{"formula": "CHCCCH adsorbed on the Al/Ru-terminated RuAl(110) surface", "xc": "rev-vdW-DF2", "remark": "this method missed its lab check on binding energies", "adsorption Gibbs free energy ΔG_ads(T, p) at T = 200 °C and p = 10 Pa, harmonic approximation [eV]": -2.78, "adsorption Gibbs free energy ΔG_ads(T, p) at T = 300 °C and p = 10 Pa, harmonic approximation [eV]": -2.49, "adsorption Gibbs free energy ΔG_ads(T, p) at T = 400 °C and p = 10 Pa, harmonic approximation [eV]": -2.20}
{"formula": "initially bare GaN(10-10) after substitution of 6.1 N per nm², each by 3 F", "case": "reaction N(surface) + 3 HF(g) → 3 F(surface) + NH3(g), 0.99 nm² supercell", "xc": "r2SCAN+rVV10", "remark": "not checked against measurements; a rebuilt layer, which a real surface needn't reach", "ΔEr averaged over coverage from 0 to this value [eV]": -3.37, "coverage-averaged reaction energy, 4.1 nm⁻² → this coverage [eV]": -2.78}
{"formula": "monoclinic ZrO2", "sg": "P2_1/c", "case": "Ca_Zr-H_i complex, charge 0, spin 1/2, about C1 symmetry, nucleus: Zr with 7 O at 2.07 to 2.23 Å, 3.56 Å from the atom with the most spin, mean of 2 alike", "xc": "hybrid DFT (HSE06)", "remark": "this charge is never the stable one", "⁹¹Zr quadrupole coupling constant CQ [MHz]": -21.8, "electric field gradient asymmetry parameter": 0.51, "integrated spin magnetization in the atom's Voronoi volume [electrons]": -0.003, "s-orbital spin population in the atom's PAW sphere [electrons]": -0.001, "d-orbital spin population in the atom's PAW sphere [electrons]": -0.003}
{"formula": "galena (PbS)", "sg": "Fm-3m", "case": "Li_i center", "xc": "DD-RSH-CAM", "r_min(Li–S), charge state q = +1 [angstrom]": 2.46}
{"formula": "the reaction Ti(N(CH3)2)2Cl* → Ti(N(CH3)2)2* + Cl* on Si/Ti-terminated C54-TiSi2(131) (axes a < b < c)", "xc": "harmonic transition-state theory on rev-vdW-DF2", "remark": "this method missed its lab check on barriers; the barrier may be too low, as DFT didn't follow the whole path", "log₁₀ of the forward rate constant kf (s⁻¹) at 200 °C": 4.1, "log₁₀ of the forward rate constant kf (s⁻¹) at 300 °C": 5.8, "log₁₀ of the forward rate constant kf (s⁻¹) at 400 °C": 6.9, "300 °C reverse rate constant per site at unit coverages, log10(k/s⁻¹)": 4.7}
{"formula": "N2H4(ads) → NH2NH(ads) + H(ads) on Me-amd-precovered (2.5 nm⁻²) Ir(111)", "case": "1.61 nm² cell, Me-amd: N,N'-dimethylacetamidinate", "xc": "r2SCAN+rVV10//rev-vdW-DF2", "remark": "not checked against measurements", "ΔEr (each adsorbed species calculated separately) [eV]": -0.33}
{"formula": "β-Si3N4", "case": "Re_Si center, charge +2, spin 1/2, about Cs symmetry, nucleus: N with 2 Si at 1.78 to 1.80 Å and 1 Re at 1.84 Å, 1.84 Å from the atom with the most spin, mean of 2 alike", "xc": "DD-PBE0 on HSE06 geometries", "¹⁴N Fermi contact hyperfine constant [MHz]": -4.10, "¹⁴N dipolar HFCC A_dip (A∥ = A_iso + 2A_dip) [MHz]": 1.97, "CQ(¹⁴N) [MHz]": 0.70, "integrated spin magnetization in the atom's Voronoi volume [electrons]": 0.018}
{"formula": "hydroxylated hexagonal La2O3(0001), with 10.0 OH per nm²", "case": "C atom (bonded to H, N and C; one of 2 alike) of intact adsorbed pyridine, coverage 0.83 per nm²", "xc": "r2SCAN ΔSCF on r2SCAN+rVV10 geometries", "remark": "not checked against measurements; one of several forms of this termination; the surface is metastable, as it has a lower form; a little less sure, as it converged slowly", "C 1s CLBE shift referenced to the C bonded to H, N and C in the free pyridine molecule [eV]": -1.11, "final-state (screening) part of the C 1s shift (relative to C bonded to H, N and C in gaseous pyridine) [eV]": -1.24}
{"formula": "low-density amorphous structure of InGaZnO4 at 5.53 grams per cubic centimetre", "case": "Zn atom (bonded to 4 O; 3.25 Å from the defect) at an O vacancy holding two H (charge 0; as two H on metals; the missing O was bonded to 3 In and 1 Ga; nearest metals Ga at 1.9 Å, In at 2.3 Å, In at 2.4 Å, In at 2.8 Å and Zn at 3.3 Å)", "xc": "DFT (r2SCAN)", "remark": "not checked against measurements; a learned potential made the glass; includes a lasting rearrangement of the glass; with the core hole its sign may differ", "initial-state Zn 1s binding energy relative to the average for zinc in the defect-free film [eV]": -0.07, "initial-state chemical shift of the Zn 1s XPS binding energy from the same atom's defect-free value [eV]": -0.61}
{"formula": "non-crystalline HfO2 carrying 6.7 OH per nm² of surface", "case": "N atom (in C11H24HfN3; bonded to H, 2 C and Hf; donating an H bond to O) of reacted HfCp(NMe2)3 (split into C9H17HfN2 (on O) and C2H7N (with H from the slab, with no bond to the surface)), at a coverage of 0.84/nm²", "xc": "r2SCAN ΔSCF on r2SCAN+rVV10 geometries", "remark": "not checked against measurements; one small patch, and a learned potential made the glass; other products may be lower", "N 1s CLS referenced to N bonded to 2 C and Hf in free CpHf(NMe2)3, average of 3 like atoms [eV]": 0.60, "initial-state part of the N 1s shift relative to N bonded to 2 C and Hf in gaseous HfCp(NMe2)3, a mean over 3 such atoms [eV]": 1.04, "screening part of the nitrogen 1s chemical shift, ref. N bound to 2 C and Hf in gaseous (C5H5)Hf(NMe2)3, averaged over 3 such atoms [eV]": -0.44}
{"formula": "Ruddlesden-Popper Sr4Sn3O10", "case": "stress-free, space group P21/c, the ideal Ruddlesden-Popper cell's axes a ≤ b", "xc": "DFT (PBEsol)", "remark": "not checked against measurements; the Ruddlesden-Popper cell can't hold tilts that may lower it", "average inter-octahedral bond angle at the shared anions [deg]": 157.2, "largest deviation of α, β or γ from 90° [deg]": 0.3}
{"formula": "the reaction CH3CH2OH* → CH3CH2O* + H* on Ru(0001) precovered with 0.6 cymene per nm²", "case": "1.59 nm² cell, cymene: p-cymene", "xc": "harmonic transition-state theory on RPBE//rev-vdW-DF2", "remark": "any barrier to entering the layer is left out", "log₁₀ of the reaction probability per gas-surface collision at 300 °C, without blocking by the layer": -9.3}